First-principles data

c-Si, pair made of a substitutional zinc impurity and a substitutional germanium impurity, charge -1, spin 1/2, about Cs symmetry, nucleus: Si with 4 Si at 2.36 Å, 5.91 Å from the atom with the most spin, mean of 2 alike by PBEsol on HSE06 geometries (remark: sensitive to the k-mesh; the isotropic part lacks core polarization) -> ²⁹Si isotropic hyperfine coupling constant -6.91 MHz, b(²⁹Si) (A∥ = a + 2b) -1.76 MHz
the gas-phase ion-pair formation e⁻ + SiF3(OMe) → SiF2(OMe)⁺ + F⁻ + e⁻ by ωB97M-V//ωB97X-D3(BJ) (remark: not checked against measurements) -> minimum energy thermochemically required for the reaction at 0 K 11.47 eV
*CH2C + *O → *CHC + *OH on Rh(111) by rev-vdW-DF2 -> stretched C-H bond length in the TS geometry (bond breaking) 1.42 Å, H-O bond length in the transition state (forming bond) 1.21 Å, magnitude of the imaginary frequency at the transition state in the rigid-slab approximation 1452 cm-1, net atomic Bader charges summed over the adsorbate in the transition state -0.91 e, ZPE difference between transition state and initial state -0.17 eV
reaction Ni(dmap)2* → Ni(dmap)* + dmap* on Ni/Si-terminated NiSi(111), dmap: 1-dimethylamino-2-propoxide by harmonic transition-state theory on rev-vdW-DF2 (remark: this method missed its lab check on barriers; the surface itself rearranges; DFT didn't follow the whole path) -> 200 °C forward rate constant, log10(k/s⁻¹) 11.1, 300 °C forward rate constant, log10(k/s⁻¹) 11.5, 400 °C forward rate constant, log10(k/s⁻¹) 11.8, log10 of the backward rate constant in site⁻¹ s⁻¹ at 300 °C and unit coverages -16.8, log10 of the reactive sticking probability at 300 °C 0.0
bixbyite In2O3 (Ia-3), substitutional chlorine impurity at the oxygen site, defect charge +1, concentration 1e20 cm⁻³, carrier-phonon scattering not included by HSE06 (partly with r2SCAN force constants) + T-matrix and Boltzmann transport (remark: the same calculation in r2SCAN missed its lab check on dopants that give free carriers; the defect's scattering is probably a little low) -> relative reduction in κph (300 K) 9.4 %, excess thermal resistivity at room temperature 8.1 m K/kW
a 3-atom Ag cluster on TiN(111), with a full layer of F in the places of the next N, unreacted with the surface by r2SCAN+rVV10 (remark: this method missed its lab check; an idealized termination) -> energy of the heaped or upright form less the flat-lying form -0.07 eV
Si0.5Ge0.5(100) (2×1) reconstruction with one F on each atom of the dimers, etch step (*Ge)SiF3 + F(g) → *Ge• + SiF4(g) (F• breaking the last Si-Ge back bond, from the Si side; once the site has reacted with 2 F2), four-coordinate silicon site, initial bond distances 1.56, 1.59 and 1.59 Å to fluorine and 2.36 Å to germanium, 1.22 nm² cell by rev-vdW-DF2//r2SCAN+rVV10 (remark: not checked against measurements; one random arrangement of the alloy) -> reaction energy from the separated reactants to the separated products -4.60 eV
gas-phase dissociative ionization e⁻ + EtSH → CH2CH2SH⁺ (rearranged) + H + 2 e⁻, parent molecule: ethanethiol by ωB97M-V//ωB97X-D3(BJ) (remark: not checked against measurements) -> minimum energy thermochemically required for the reaction at 0 K 10.90 eV
the gas-phase dissociative ionization e⁻ + GaF2(NH2) → GaF(NH2)⁺ + F + 2 e⁻ by PBE0-D3(BJ)//ωB97X-D3(BJ) (remark: not checked against measurements) -> minimum energy thermochemically required for the reaction at 0 K 13.12 eV
reaction Ir(EtCp)(cod)(g) + Al(CH3CH(CH2)CH3)3(g) → IrAl(s) + cyclo[C(CCH2)CHCHCHCH](g) + 1/2 CH2CHCCH(g) + 6 CH3CCH(g) + 8 H2(g), cod: 1,5-cyclooctadiene by ωB97M(2) with measured sublimation enthalpies and rev-vdW-DF2's formation energy of the solid (remark: the same calculation in ωB97M-V missed its lab check) -> ΔH(298 K) of reaction 17.17 eV
clean (0001) surface of ruthenium, reaction RuCpEt(CO)2 → Ru(C5H5)Et(CO)* + CO* (RuCpEt(CO)2 = dicarbonyl(cyclopentadienyl)(ethyl)ruthenium) at a full inhibitor layer of butanethiol (bound by BuSH → C4H9S* + ½ H2; 5.7 per nm²), less one molecule per cell,, in-plane cell area 1.57 nm² by optB88-vdW//r2SCAN+rVV10 (remark: not checked against measurements; the inhibitors move aside, over an unknown barrier; the top may be a constrained point on the way into the layer) -> apparent activation energy relative to the separated reactants 0.76 eV, change in transition-state energy due to the inhibitor (inhibited − uninhibited, most favorable site on each) 3.32 eV
gas-phase reaction MoCl5(NHMe) → MoCl5 + NHMe by ωB97M(2)//PBE0-D3(BJ) (remark: not checked against measurements) -> DH_298 (bond dissociation enthalpy) 166.8 kJ/mol
Br/NiAl(110) with 1.1 Br atoms nm⁻² adsorbed on the originally clean surface, 0.92 nm² slab cell by r2SCAN+rVV10 (remark: from a provisional projection) -> mean ICOHP of the intact Al–Ni back bonds before modification, for surface Al bonded to 1 Br of the added atoms -1.42 eV, ⟨ICOHP⟩ of intact Al–Ni backbonds, after modification, surface Al with 1 added Br -1.29 eV
pristine tungsten (110) substrate, surface W atom (bonded to 10 W, and to C and O of the adsorbate; 0.2 Å above the adsorbate-free surface's top heavy atom; one of 2 alike) beside reacted acetic acid (split into C2H4O (on W) and O (on W)), areal coverage of 0.88 per square nanometer by PBEsol ΔSCF on r2SCAN+rVV10 geometries (remark: its lab check passed, but had no case like this; other products may be lower) -> EB(W 4f7/2) (EF = 0, calibrated to one experimental line) 31.40 eV, W 4f7/2 binding energy shift relative to the substrate peak 0.01 eV
hydroxylated m-ZrO2(-111) (4.5 bridging OH nm⁻²), reaction O-H* + O-Zr(C5H5)(NMe2)2* → (O)2Zr(C5H5)(NMe2)* + HNMe2 (later ligand exchange; following O-H* + ZrCp(NMe2)3 → O-Zr(C5H5)(NMe2)2* + HNMe2; the grafted Zr is bonded to two O of the surface), in-plane supercell area 1.33 nm² by ωB97M-V//r2SCAN+rVV10 (remark: not checked against measurements; may be largely strain) -> energy change of reaction, final state = separated products 0.74 eV, reaction energy, final state = products on the surface before desorption 0.14 eV, energy cost of desorbing the gaseous product from the surface 0.60 eV
an O vacancy holding one H in amorphous In-Ga-Zn oxide (In:Ga:Zn = 1:1:2), charge +1, with H bonded to Zn at 1.67 Å, Zn at 1.72 Å, In at 2.36 Å, and 2.71 Å from the nearest O by r2SCAN (remark: a learned potential made the glass; this method's wavenumbers just missed their lab check) -> frequency of the highest harmonic H mode 1530 cm-1, Bader charge of H -0.45 e